{"compound": "tetragonal ScPdNS", "space_group": "P4/mmm, tetragonal", "method": "HSE06", "remark": "doubtful: it includes the strain energy of another functional's geometry", "enthalpy of formation [eV/atom]": -0.84}